Calculated properties

The (10-11) surface of RhPt [R-3m] (9.4 Å film) was studied in DFT-HSE06, where its near-Fermi-level density of states (DOS, window half-width ≈ 0.2 eV) equals 1.006 states/eV per atom.
Ga substituting for Zn in AgZn2MnS4 [I-42m] (1 in 8) was studied in PBEsol+DMFT, where its maximum long-time d-shell magnetic moment in the paramagnetic phase equals 4.289 μB and its instantaneous d-shell moment (maximum over sites) equals 4.368 μB.
Cd2I3Br [Pm] was studied in rVV10 (remark: doubtful: it relaxed to a cell whose proportions differ from the given one's by over 8%), where its volume per atom equals 35.0 Å3/atom.
Within DFT-HSE06, the point defect Bi_Te in KNaCu2Te2 [P-3m1] (1 in every 8 substituted) (remark: doubtful: it includes the strain energy of another functional's geometry) is found to have a ΔE_sub of 2.13 eV.
Zr2Ag3 [I4/mmm] was studied in EAM (force field) (remark: doubtful: it relaxed to a cell whose proportions differ from the given one's by over 8%), where its C11 equals 105.8 GPa, its C12 equals 107.7 GPa, its C13 equals 101.1 GPa, its C33 equals 113.0 GPa and its C44 equals 55.91 GPa.
The neutral point defect V_Pt in NbRh2Pt [P4/mmm] (supercell size: 32 atoms, reference: pure elements) was studied in DFT-HSE06 (remark: doubtful: it includes the strain energy of another functional's geometry), where its formation energy equals 3.30 eV.
Nb3Ni [Pm-3n] was studied in HISS, where its near-Fermi-level density of states (DOS, window half-width ≈ 0.4 eV) equals 0.759 states/eV per atom.
Within r2SCAN+D3(BJ), a 2D sheet of TaMoS3Se [Pmc2_1] (N = 2 layers) (remark: doubtful) is found to have a vacuum work function of 6.09 eV.
Within MACE-MPA-0 (machine-learned potential), Ta3Nb2Te4 [Cm] (remark: doubtful: the cell and its end members may not have kept one structure) is found to have an enthalpy of mixing ΔH_mix from the I4/m end members Nb5Te4 and Ta5Te4 of 17.87 meV per atom.
The (110) surface plane of YAg8 [I4/mmm] (12.4 Å thick layer) was studied in DFT-r2SCAN, where its vacuum work function equals 4.06 eV.
Within optB86b-vdW, the point defect Al_Fe in Fe2Si3 [P-3m1] (1 in every 18 substituted) (remark: doubtful: it includes the strain energy of another functional's geometry) is found to have a ΔE_sub of 1.27 eV.
Within DFT-PBEsol, the neutral point defect Ni_Hf in Hf2PdNi3Al2 [P-4m2] (supercell size: 32 atoms, reference: pure elements) is found to have a formation energy of 1.65 eV.